Computed values

Calculations on Ni₄BaO₇ (space group P6₃/m) with vdW-DF yield a mean density of states in a window of roughly ±0.4 eV centred on E_F of 0.449 states/eV per atom, an electron spin polarization in an energy window around E_F of -49.23 % and a maximum local spin moment of 1.403 μ_B. Calculations on InSb (space group Pmna) ([001] axis strained uniaxially by +1.5%) with DFT-PBEsol yield a mean density of states in a window of roughly ±0.4 eV centred on E_F of 0.517 states/eV per atom, an E_strain of 2.102 meV per atom and a uniaxial stress (+ tensile, − compressive) of 1.344 GPa. With DFT-PBEsol, we obtain for Zr₇HfSi₈ (space group Cm) a mean density of states in a window of roughly ±0.4 eV centred on E_F of 0.298 states/eV per atom. With DFT-r2SCAN, we obtain for ReMoS₂Te₂ (space group Cm) (under +2.4% shear between [001] and [010]) a mean density of states in a window of roughly ±0.4 eV centred on E_F of 0.235 states/eV per atom. Calculations on Ni₂NbTaSi₂ (space group Pmn2₁) (pressure: 16 GPa) with DFT-PBEsol yield a mean density of states in a window of roughly ±0.4 eV centred on E_F of 0.551 states/eV per atom. With DFT-r2SCAN, we obtain for Ag₂LuO₄ (space group I4₁/a) (remark: doubtful: the cells may be in different spin or electronic states, so their differences needn't come from the stated change) a mean density of states in a window of roughly ±0.4 eV centred on E_F of 0.520 states/eV per atom. With DFT (LDA), we obtain for Bi₄InSe₇ (space group P3̄m1) ((0001) biaxial strain, ε = -1%) (remark: doubtful: the average over energy may be far from the value at the Fermi level itself, and can even change the other way) a mean density of states in a window of roughly ±0.4 eV centred on E_F of 0.238 states/eV per atom. Calculations on PdNiPt₂Zr₄ (space group P1) with DFT-PBEsol yield a mean density of states in a window of roughly ±0.4 eV centred on E_F of 0.804 states/eV per atom. Calculations on AlIn₅P₃Sb₃ (space group Amm2) with DFT-HSE06 yield a mean density of states in a window of roughly ±0.4 eV centred on E_F of 0.290 states/eV per atom. Calculations on Ni₄Pt₄CoFe₃ (space group Pmm2) with DFT-PBEsol yield a mean density of states in a window of roughly ±0.4 eV centred on E_F of 0.913 states/eV per atom, an electron spin polarization in an energy window around E_F of -51.06 % and a maximum local spin moment of 2.973 μ_B. Calculations on V₅Ba₅O₁₄ (space group P3̄m1) with r2SCAN-L yield a mean density of states in a window of roughly ±0.4 eV centred on E_F of 0.307 states/eV per atom, an electron spin polarization in an energy window around E_F of 84.88 % and a maximum local spin moment of 1.957 μ_B. With DFT-PBEsol, we obtain for Ti₈C₂N₃ (space group C2/m) a mean density of states in a window of roughly ±0.4 eV centred on E_F of 0.503 states/eV per atom. Calculations on Cu₁₅Pd (space group P6̄m2) with DFT-r2SCAN yield a mean density of states in a window of roughly ±0.4 eV centred on E_F of 0.335 states/eV per atom. Calculations on Al₄Pt₂Mo (space group R3̄m) (in the CrPt₂Al₄ lattice) with optB88-vdW yield a mean density of states in a window of roughly ±0.4 eV centred on E_F of 0.638 states/eV per atom. With DFT-PBEsol, we obtain for Sn₈GePb₇ (space group P4̄) ((110) biaxial strain, ε = -2.4%) a mean density of states in a window of roughly ±0.4 eV centred on E_F of 0.203 states/eV per atom and a mean biaxial stress (tension positive) of -1.443 GPa. Calculations on AuIn₃Sr₄N₄ (space group I4mm) ((001) biaxial strain, ε = +0.75%) with DFT-PBEsol yield a mean density of states in a window of roughly ±0.4 eV centred on E_F of 0.388 states/eV per atom, an E_strain of 0.815 meV per atom and a mean biaxial stress (tension positive) of 0.965 GPa.